According to PBE+D3(BJ), SiC3 (#25) has an electronic DOS in a window of about ±0.2 eV centered on the Fermi energy of 0.054 states/eV per atom. According to WC, C15 HfZn2 (Fd-3m) has an electronic DOS in a window of about ±0.2 eV centered on the Fermi energy of 1.162 states/eV per atom. According to r2SCAN, TaSiAs (#129) (+1% (001) biaxial strain, out-of-plane dimension fixed) has an electronic DOS in a window of about ±0.2 eV centered on the Fermi energy of 0.261 states/eV per atom, an elastic strain energy of 3.956 meV per atom and an average in-plane normal stress (+ tensile, − compressive) of 3.838 GPa. According to LDA, MnTa (#65) has an electronic DOS in a window of about ±0.2 eV centered on the Fermi energy of 1.111 states/eV per atom, a Fermi velocity averaged over the Fermi surface of 3.595 10⁵ m/s and a maximum local spin moment of 0.000 μB. According to LDA, Li3Nb2Ir3B (R3m) has an electronic DOS in a window of about ±0.2 eV centered on the Fermi energy of 0.533 states/eV per atom. At the PBE level, Ni3Au3Sn2 (#6) (+0.5% (001) biaxial strain) (remark: doubtful: the average over energy may be far from the value at the Fermi level itself, and can even change the other way) shows an electronic DOS in a window of about ±0.2 eV centered on the Fermi energy of 0.583 states/eV per atom. At the LDA level, TiNi5 (#216) (lattice fixed to that of ZrNi5) shows an electronic DOS in a window of about ±0.2 eV centered on the Fermi energy of 1.137 states/eV per atom. At the PBEsol level, SrNbO3 (#127) (lattice fixed to that of SrRuO3) shows an electronic DOS in a window of about ±0.2 eV centered on the Fermi energy of 0.232 states/eV per atom. According to PBE, Sr2ZrRuO6 (#12) (uniaxial strain ε = -0.75% along [100]) has an electronic DOS in a window of about ±0.2 eV centered on the Fermi energy of 0.270 states/eV per atom, an electron spin polarization in an energy window around EF of -98.34 %, a maximum local spin moment of 1.344 μB, an elastic strain energy of 0.436 meV per atom and a uniaxial stress (tension positive) of -1.441 GPa. At the LDA level, RuMo4 (#139) (under 4.5 GPa pressure) shows an electronic DOS in a window of about ±0.2 eV centered on the Fermi energy of 0.874 states/eV per atom. At the rVV10 level, GeSb2S4 (#166) shows an electronic DOS in a window of about ±0.2 eV centered on the Fermi energy of 0.451 states/eV per atom and an energy relative to the R3m phase of 225.6 meV per atom. At the LDA level, CdScGaC2 (#115) (remark: doubtful) shows an electronic DOS in a window of about ±0.2 eV centered on the Fermi energy of 0.045 states/eV per atom.